formula & symmetry & system & method & remark & result \\
\hline
Pd$_{5}$B$_{2}$ & C2/c & r2SCAN-relaxed structure, b < c < a & PBEsol + Boltzmann transport with a constant mean free path & the same calculation in r2SCAN missed its lab check; a component's sign depends on the scattering that is assumed & ordinary weak-field Hall coefficient at 295 K (negative if electron-like) (averaged over directions) 0.672 ×10⁻¹⁰ m³/C \\
La$_{10}$Si$_{8}$O$_{3}$ & P6/mmm & r2SCAN-optimized geometry & LAK + Boltzmann transport with a constant relaxation time & the same calculation in r2SCAN missed its lab check on Hall coefficients for a constant mean free path & ordinary weak-field Hall coefficient at 295 K (negative if electron-like) (field along a) -0.594 ×10⁻¹⁰ m³/C; ordinary weak-field Hall coefficient at 295 K (negative if electron-like) (field along c) -6.44 ×10⁻¹⁰ m³/C; ordinary weak-field Hall coefficient at 295 K (negative if electron-like) (averaged over directions) -2.54 ×10⁻¹⁰ m³/C \\
Rb$_{2}$SbBr$_{6}$ & Fm$\bar{3}$m & r2SCAN-optimized geometry & r2SCAN + Boltzmann transport with a constant mean free path & this method missed its lab check; without dispersion, so weakly bound layers or chains may lie too far apart & ordinary weak-field Hall coefficient at 295 K (negative if electron-like) -5.86 ×10⁻¹⁰ m³/C \\
ZrNiBi & F-43m & r2SCAN structure & HSE06 + Boltzmann transport with a constant relaxation time & the same calculation in r2SCAN missed its lab check on Hall coefficients for a constant mean free path & ordinary weak-field Hall coefficient at 295 K (negative if electron-like) -3.06 ×10⁻¹⁰ m³/C \\
Ba$_{3}$Pt$_{4}$Al$_{4}$ & Cmcm & relaxed using the r2SCAN functional, b the shortest axis and c the longest & PBEsol + Boltzmann transport with a constant mean free path & the same calculation in r2SCAN missed its lab check & ordinary weak-field Hall coefficient at 295 K (negative if electron-like) (field along a) -4.02 ×10⁻¹⁰ m³/C; ordinary weak-field Hall coefficient at 295 K (negative if electron-like) (field along b) -8.79 ×10⁻¹⁰ m³/C; ordinary weak-field Hall coefficient at 295 K (negative if electron-like) (field along c) 2.67 ×10⁻¹⁰ m³/C; ordinary weak-field Hall coefficient at 295 K (negative if electron-like) (averaged over directions) -3.38 ×10⁻¹⁰ m³/C \\
L21 Ni$_{2}$NbAl & - & r2SCAN-optimized geometry & HSE06 + Boltzmann transport with a constant relaxation time & the same calculation in r2SCAN missed its lab check on Hall coefficients for a constant mean free path; the lattice has imaginary phonons at 295 K in one or more functionals & ordinary weak-field Hall coefficient at 295 K (negative if electron-like) 1.93 ×10⁻¹⁰ m³/C \\
Pd$_{3}$Te$_{2}$ & Cmcm & r2SCAN-optimized geometry with lattice parameters a < c < b & LAK + Boltzmann transport with a constant mean free path & the same calculation in r2SCAN missed its lab check; a component's sign depends on the scattering that is assumed; so anisotropic that a polycrystal's value can lie far from the mean & ordinary weak-field Hall coefficient at 295 K (negative if electron-like) (field along a) 2.56 ×10⁻¹⁰ m³/C; ordinary weak-field Hall coefficient at 295 K (negative if electron-like) (field along b) 0.798 ×10⁻¹⁰ m³/C; ordinary weak-field Hall coefficient at 295 K (negative if electron-like) (field along c) 1.45 ×10⁻¹⁰ m³/C; ordinary weak-field Hall coefficient at 295 K (negative if electron-like) (averaged over directions) 1.60 ×10⁻¹⁰ m³/C \\
HfP2 & Pnma & r2SCAN structure, axes b < a < c & HSE06 + Boltzmann transport with a constant relaxation time & the same calculation in r2SCAN missed its lab check on Hall coefficients for a constant mean free path; the mean Hall coefficient's sign depends on the scattering that is assumed; so anisotropic that a polycrystal's value can lie far from the mean & ordinary weak-field Hall coefficient at 295 K (negative if electron-like) (field along a) 37.1 ×10⁻¹⁰ m³/C; ordinary weak-field Hall coefficient at 295 K (negative if electron-like) (field along b) -18.7 ×10⁻¹⁰ m³/C; ordinary weak-field Hall coefficient at 295 K (negative if electron-like) (field along c) 13.6 ×10⁻¹⁰ m³/C; ordinary weak-field Hall coefficient at 295 K (negative if electron-like) (averaged over directions) 10.7 ×10⁻¹⁰ m³/C \\
LiPd$_{2}$Tl & I4/mmm & r2SCAN-optimized geometry & LAK + Boltzmann transport with a constant relaxation time & the same calculation in r2SCAN missed its lab check on Hall coefficients for a constant mean free path; the mean Hall coefficient's sign depends on the scattering that is assumed; so anisotropic that a polycrystal's value can lie far from the mean & ordinary weak-field Hall coefficient at 295 K (negative if electron-like) (field along a) -0.998 ×10⁻¹⁰ m³/C; ordinary weak-field Hall coefficient at 295 K (negative if electron-like) (field along c) 0.707 ×10⁻¹⁰ m³/C; ordinary weak-field Hall coefficient at 295 K (negative if electron-like) (averaged over directions) -0.430 ×10⁻¹⁰ m³/C \\
LuAg$_{2}$ & I4/mmm & r2SCAN-optimized geometry & r2SCAN + Boltzmann transport with a constant relaxation time & this method missed its lab check on Hall coefficients for a constant mean free path & ordinary weak-field Hall coefficient at 295 K (negative if electron-like) (field along a) -3.71 ×10⁻¹⁰ m³/C; ordinary weak-field Hall coefficient at 295 K (negative if electron-like) (field along c) 0.672 ×10⁻¹⁰ m³/C; ordinary weak-field Hall coefficient at 295 K (negative if electron-like) (averaged over directions) -2.25 ×10⁻¹⁰ m³/C \\
Ti$_{2}$Ag & I4/mmm & r2SCAN-optimized geometry & r2SCAN + Boltzmann transport with a constant mean free path & this method missed its lab check & ordinary weak-field Hall coefficient at 295 K (negative if electron-like) (field along a) 0.907 ×10⁻¹⁰ m³/C; ordinary weak-field Hall coefficient at 295 K (negative if electron-like) (field along c) 1.95 ×10⁻¹⁰ m³/C; ordinary weak-field Hall coefficient at 295 K (negative if electron-like) (averaged over directions) 1.25 ×10⁻¹⁰ m³/C \\
ScIr$_{3}$B & Pm$\bar{3}$m & r2SCAN-optimized geometry & HSE06 + Boltzmann transport with a constant relaxation time & the same calculation in r2SCAN missed its lab check on Hall coefficients for a constant mean free path & ordinary weak-field Hall coefficient at 295 K (negative if electron-like) -1.01 ×10⁻¹⁰ m³/C \\
SrPtIn$_{2}$ & Cmcm & r2SCAN-optimized geometry with lattice parameters a < c < b & r2SCAN + SOC + Boltzmann transport with a constant mean free path & the same calculation in r2SCAN missed its lab check & ordinary weak-field Hall coefficient at 295 K (negative if electron-like) (field along a) -6.14 ×10⁻¹⁰ m³/C; ordinary weak-field Hall coefficient at 295 K (negative if electron-like) (field along b) 2.77 ×10⁻¹⁰ m³/C; ordinary weak-field Hall coefficient at 295 K (negative if electron-like) (field along c) -2.04 ×10⁻¹⁰ m³/C; ordinary weak-field Hall coefficient at 295 K (negative if electron-like) (averaged over directions) -1.80 ×10⁻¹⁰ m³/C \\
MnP-type ZrTe & - & r2SCAN-relaxed structure, b < c < a & HSE06 + Boltzmann transport with a constant mean free path & the same calculation in r2SCAN missed its lab check & ordinary weak-field Hall coefficient at 295 K (negative if electron-like) (field along a) -23.8 ×10⁻¹⁰ m³/C; ordinary weak-field Hall coefficient at 295 K (negative if electron-like) (field along b) 14.7 ×10⁻¹⁰ m³/C; ordinary weak-field Hall coefficient at 295 K (negative if electron-like) (field along c) -30.3 ×10⁻¹⁰ m³/C; ordinary weak-field Hall coefficient at 295 K (negative if electron-like) (averaged over directions) -13.1 ×10⁻¹⁰ m³/C \\
Ni2B & I4/mcm & r2SCAN structure & HSE06 + Boltzmann transport with a constant mean free path & the same calculation in r2SCAN missed its lab check & ordinary weak-field Hall coefficient at 295 K (negative if electron-like) (field along a) 0.661 ×10⁻¹⁰ m³/C; ordinary weak-field Hall coefficient at 295 K (negative if electron-like) (field along c) -0.420 ×10⁻¹⁰ m³/C; ordinary weak-field Hall coefficient at 295 K (negative if electron-like) (averaged over directions) 0.301 ×10⁻¹⁰ m³/C \\
YZnGe & P6$_{3}$/mmc & r2SCAN-optimized geometry & HSE06 + Boltzmann transport with a constant relaxation time & the same calculation in r2SCAN missed its lab check on Hall coefficients for a constant mean free path; the mean Hall coefficient's sign depends on the scattering that is assumed & ordinary weak-field Hall coefficient at 295 K (negative if electron-like) (field along a) 0.012 ×10⁻¹⁰ m³/C; ordinary weak-field Hall coefficient at 295 K (negative if electron-like) (field along c) 3.10 ×10⁻¹⁰ m³/C; ordinary weak-field Hall coefficient at 295 K (negative if electron-like) (averaged over directions) 1.04 ×10⁻¹⁰ m³/C \\
osbornite (TiN) & - & - & PBEsol + Boltzmann transport with electron-phonon scattering & the same calculation in r2SCAN missed its lab check on Hall coefficients for a constant mean free path & ordinary weak-field Hall coefficient at 295 K (negative if electron-like) -0.919 ×10⁻¹⁰ m³/C; phonon-limited Hall mobility at 295 K 6.7 cm²/(V s) \\
Zr$_{5}$AlSn$_{3}$ & P6$_{3}$/mcm & r2SCAN-optimized geometry & r2SCAN + Boltzmann transport with a constant mean free path & this method missed its lab check; the bands' parts of the mean Hall coefficient nearly cancel, so unequal scattering could change even its sign; so anisotropic that a polycrystal's value can lie far from the mean & ordinary weak-field Hall coefficient at 295 K (negative if electron-like) (field along a) -1.42 ×10⁻¹⁰ m³/C; ordinary weak-field Hall coefficient at 295 K (negative if electron-like) (field along c) 5.25 ×10⁻¹⁰ m³/C; ordinary weak-field Hall coefficient at 295 K (negative if electron-like) (averaged over directions) 0.804 ×10⁻¹⁰ m³/C \\
Nb2CAs MAX phase & P63/mmc & r2SCAN structure & r2SCAN + Boltzmann transport with a constant relaxation time & this method missed its lab check on Hall coefficients for a constant mean free path & ordinary weak-field Hall coefficient at 295 K (negative if electron-like) (field along a) -1.42 ×10⁻¹⁰ m³/C; ordinary weak-field Hall coefficient at 295 K (negative if electron-like) (field along c) -1.54 ×10⁻¹⁰ m³/C; ordinary weak-field Hall coefficient at 295 K (negative if electron-like) (averaged over directions) -1.46 ×10⁻¹⁰ m³/C \\
LuAl & Pbcm & after r2SCAN structural relaxation, unit cell with c < a < b & PBEsol + Boltzmann transport with a constant relaxation time & the same calculation in r2SCAN missed its lab check on Hall coefficients for a constant mean free path; the mean Hall coefficient's sign depends on the scattering that is assumed & ordinary weak-field Hall coefficient at 295 K (negative if electron-like) (field along a) 0.898 ×10⁻¹⁰ m³/C; ordinary weak-field Hall coefficient at 295 K (negative if electron-like) (field along b) -1.58 ×10⁻¹⁰ m³/C; ordinary weak-field Hall coefficient at 295 K (negative if electron-like) (field along c) 0.803 ×10⁻¹⁰ m³/C; ordinary weak-field Hall coefficient at 295 K (negative if electron-like) (averaged over directions) 0.041 ×10⁻¹⁰ m³/C \\
C15 SrPt$_{2}$ & - & r2SCAN-optimized geometry & PBEsol + Boltzmann transport with a constant mean free path & the same calculation in r2SCAN missed its lab check; the mean Hall coefficient's sign depends on the scattering that is assumed & ordinary weak-field Hall coefficient at 295 K (negative if electron-like) -1.60 ×10⁻¹⁰ m³/C \\
Ti3Ni4 & R-3 & r2SCAN structure & LAK + Boltzmann transport with a constant mean free path & the same calculation in r2SCAN missed its lab check & ordinary weak-field Hall coefficient at 295 K (negative if electron-like) (field along a) 2.38 ×10⁻¹⁰ m³/C; ordinary weak-field Hall coefficient at 295 K (negative if electron-like) (field along c) 1.65 ×10⁻¹⁰ m³/C; ordinary weak-field Hall coefficient at 295 K (negative if electron-like) (averaged over directions) 2.13 ×10⁻¹⁰ m³/C \\
LaPt$_{2}$B$_{2}$C & I4/mmm & r2SCAN-optimized geometry & r2SCAN + Boltzmann transport with a constant relaxation time & this method missed its lab check on Hall coefficients for a constant mean free path & ordinary weak-field Hall coefficient at 295 K (negative if electron-like) (field along a) -1.01 ×10⁻¹⁰ m³/C; ordinary weak-field Hall coefficient at 295 K (negative if electron-like) (field along c) -2.46 ×10⁻¹⁰ m³/C; ordinary weak-field Hall coefficient at 295 K (negative if electron-like) (averaged over directions) -1.50 ×10⁻¹⁰ m³/C \\
Ta$_{3}$Ga$_{2}$ & P4/mbm & r2SCAN-optimized geometry & r2SCAN + SOC + Boltzmann transport with a constant mean free path & the same calculation in r2SCAN missed its lab check; so anisotropic that a polycrystal's value can lie far from the mean & ordinary weak-field Hall coefficient at 295 K (negative if electron-like) (field along a) 5.43 ×10⁻¹⁰ m³/C; ordinary weak-field Hall coefficient at 295 K (negative if electron-like) (field along c) -3.25 ×10⁻¹⁰ m³/C; ordinary weak-field Hall coefficient at 295 K (negative if electron-like) (averaged over directions) 2.54 ×10⁻¹⁰ m³/C \\